Calculated properties

Formula	Space group	Theory	Energy of formation [eV/atom]
TaNbCo3Ga	P-6m2	DFT-PBE	-0.3